Al3Ba4Zn [Pmm2, No. 25]
functional: r2SCAN meta-GGA
magnetic polarization J: 0.049 T
P(EF): -3 %

CaPtAl4Ge2 [R-3m]
functional: r2SCAN meta-GGA
mean atoms-in-molecules (AIM) basin volume for Ca: 14.4 Å³
mean atoms-in-molecules (AIM) basin volume for Pt: 38.6 Å³
mean atoms-in-molecules (AIM) basin volume for Al: 7.9 Å³
mean atoms-in-molecules (AIM) basin volume for Ge: 37.1 Å³